Simulation summary

According to evGW@r2SCAN, GaAl₂P₂As (space group #156) (at 1.5 GPa) has a computed minimum direct band gap of 3.007 eV.